Computed values

## In$_{4}$GeSb$_{2}$Se [I$\bar{4}$2m]
r2SCAN results
remark: doubtful: two programs disagree under PBEsol
density: 5.462 g/cm³

## gallium vanadium selenide (GaVSe$_{4}$) [P$\bar{1}$]
PBEsol results
density: 6.024 g/cm³
mean distance to the nearest neighbour: 2.428 Å
lattice constant a: 8.239 Å
lattice constant b: 8.298 Å
lattice constant c: 8.923 Å

## tantalum antimonide (Ta$_{3}$Sb$_{4}$) [I4/mmm]
r2SCAN results
density: 11.73 g/cm³
mean distance to the nearest neighbour: 2.874 Å
lattice constant a: 3.608 Å
lattice constant c: 22.40 Å
mean distance from the Ta site to its first shell of neighbours: 3.091 Å

## Ir3Fe3Pd [Cmcm]
r2SCAN results
density: 14.81 g/cm³
mean distance to the nearest neighbour: 2.573 Å
lattice constant a: 3.866 Å
lattice constant b: 25.43 Å
lattice constant c: 3.879 Å
mean distance from the Pd site to its 12 nearest neighbours: 2.699 Å

## titanium niobium sulfide (Ti$_{7}$NbS$_{8}$) [P$\bar{6}$m2]
r2SCAN results
density: 4.750 g/cm³
mean distance to the nearest neighbour: 2.478 Å
lattice constant a: 6.551 Å
lattice constant c: 6.437 Å
mean distance from the Nb site to its 6 nearest neighbours: 2.504 Å

## thulium cesium telluride (TmCsTe$_{2}$) [R$\bar{3}$m]
PBEsol results
density: 6.107 g/cm³
mean distance to the nearest neighbour: 3.237 Å
lattice constant a: 4.472 Å
lattice constant c: 26.24 Å
mean distance from the Cs site to its 6 nearest neighbours: 3.750 Å

## AuCu3-type PuAl$_{3}$, +1.5% biaxial strain in the (001) plane
PBEsol results
density: 7.095 g/cm³
mean distance to the nearest neighbour: 2.985 Å
shortest distance from Al to its first shell of neighbours: 2.985 Å
longest distance from Al to its first shell of neighbours: 3.020 Å
strain normal to the (001) plane: -0.878 %
measured: unstrained PuAl3 (cubic, Pm-3m): density 6.862 g/cm³ (form stable above 1483 K, X-ray density)

## gold tungsten sulfide (Au$_{2}$WS$_{4}$) [I$\bar{4}$2m]
rev-vdW-DF2 results
density: 7.151 g/cm³
mean distance to the nearest neighbour: 2.336 Å
lattice constant a: 5.750 Å
mean distance from the Au site to its 4 nearest neighbours: 2.493 Å